Compound	System	Method	Remark	E$_{B}$(C 1s) (adsorbate-free surface E$_{vac}$ = 0, calibrated to one experimental line) [eV]
dried amorphous SiO2, with strained, exposed Si and 1.4 free OH per nm²	C atom (in C3H7Cl2Si; bonded to 3 H and C) of reacted Si(nPr)Cl3 (split into C3H7Cl2Si (on O) and Cl (on Si)), coverage 0.69 per nm²	HSE06 ΔSCF on r2SCAN+rVV10 geometries	its lab check passed, but had no case like this; one small patch, and a learned potential made the glass; the surface is metastable, as it has a lower form; other products may be lower	290.46